Simulation summary

type-A NiSi2(111)/Si(111) interface with Sn substituted for Si, 1.95×10¹⁴ per cm² | HSE06 (remark: an idealized interface; the same calculation in r2SCAN failed its lab check) | energy of segregation from the silicon interior to the interface: -0.22 eV | energy of segregation to the interface from within NiSi2: -0.68 eV | partitioning energy (bulk NiSi2 minus bulk Si): 0.46 eV | change in n-type Schottky barrier height (doped − undoped): -0.10 eV
Te_N at the Pt(311)/GaN(10-10) interface, 0.67×10¹⁴ per cm² | r2SCAN (remark: the reference site may not be converged; an idealized interface; this method failed its lab check on Si and Ge) | energy of segregation to the interface from within GaN: -4.10 eV
cubic ZrC(100)/trigonal La2O3(0001) junction | r²SCAN+rVV10 (remark: this method failed a lab check: work of separation) | W_sep: 1.39 J m⁻²
interface of AlAs1−xPx (x = 0.25) with AlAs, pseudomorphic on GaAs0.9375P0.0625(001) | HSE06 with spin–orbit coupling | CBM of AlAs relative to AlAs0.75P0.25: 0.097 eV | VBM of AlAs0.75P0.25 relative to AlAs: -0.107 eV | theoretical band gap of AlAs0.75P0.25: 1.962 eV | theoretical band gap of AlAs: 1.952 eV
Li2O(111)/Ir(111) interface | r²SCAN+rVV10 (remark: this method failed a lab check: a work of adhesion's change between two substrates) | W_sep: 0.81 J m⁻² | W_ad (capped at 2γ_metal): 0.81 J m⁻² | contact angle θ: 136 °
cubic HfW2(110)/cubic GaP(110) junction | r²SCAN+rVV10 (remark: this method failed a lab check: work of separation) | W_sep: 3.71 J m⁻²
W3Au/HfO2 stack | r2SCAN (remark: a learned potential made the glass; this method failed a lab check: effective work function on HfO₂) | WF_eff: 4.136 eV
Gd3Si5 contact on GaN(000-1) | r²SCAN with HSE06 band edges (remark: this method failed its lab check; 4f levels left out) | electron Schottky barrier: 0.52 eV | hole Schottky barrier: 2.63 eV
crystalline Hf3Mo/ZrO2 stack, interfacial oxygen 7 nm⁻² | r2SCAN (remark: a learned potential made the glass; this method failed its lab check) | WF_eff: 3.523 eV
Pm-3m HoTl(111) on P42/mnm GeO2(101) | r²SCAN+rVV10 (remark: this method failed a lab check: work of separation) | W_sep: 4.29 J m⁻²
hexagonal Cr2AlC(0001)/cubic ScPtSb(110) junction | r²SCAN+rVV10 | shortest distance across the interface: 2.47 Å | interfacial dipole energy: 0.61 eV
TaN(10-10) (P-6m2)/monoclinic TaSe3(001) junction | r²SCAN+rVV10 | W_sep: 0.41 J m⁻² | shortest distance across the interface: 2.94 Å | contact potential: -0.23 eV
W(100) (Im-3m) deposited on hexagonal ZnO(10-10) | r²SCAN+rVV10 with HSE06 band edges (remark: this method failed a lab check: a barrier's change between two metals on one substrate) | electron Schottky barrier: -0.11 eV | hole Schottky barrier: 2.63 eV; vs expt.: W on ZnO: Schottky barrier for electrons = 0.49 eV ((0001) face, UV ozone cleaned, air exposed; ideality factor 3.2, I-V)
AlAs0.5625P0.4375/GaAs on GaAs(110) | HSE06 with spin–orbit coupling | CBM of GaAs relative to AlAs0.5625P0.4375: 0.044 eV | VBM of AlAs0.5625P0.4375 relative to GaAs: -0.729 eV | theoretical band gap of AlAs0.5625P0.4375: 1.989 eV | theoretical band gap of GaAs: 1.304 eV
cubic FeCo(110)/rhombohedral RbErS2(10-14) junction | r²SCAN+rVV10 | shortest distance across the interface: 2.39 Å | interfacial dipole energy: 2.34 eV
YPb3 on Si(111) | r2SCAN | interfacial energy γ: 0.13 J m⁻²